PBE0-D3(BJ)//ωB97X-D3(BJ) predicts that the gas-phase dissociative ionization e⁻ + MoF4Cl → MoF3Cl⁺ + F + 2 e⁻ (remark: not checked against measurements) has a thermodynamic threshold (T = 0 K) of 13.07 eV.

PBE0-D3(BJ)//ωB97X-D3(BJ) predicts that the gas-phase ion-pair formation e⁻ + Ge(NHMe)(NEtMe) → Ge(NHMe)⁻ + NEtMe⁺ (rearranged) + e⁻ (remark: not checked against measurements; a ground state's spin is unsure) has a thermodynamic threshold (T = 0 K) of 7.89 eV.